1. Pt₃Au₅ (space group P4mm, tetragonal): EAM (force field) bulk modulus K 181 GPa
2. Li₂AgBi (space group Pm-3m, cubic): PET-OMAD-S (machine-learned potential) bulk modulus K 42 GPa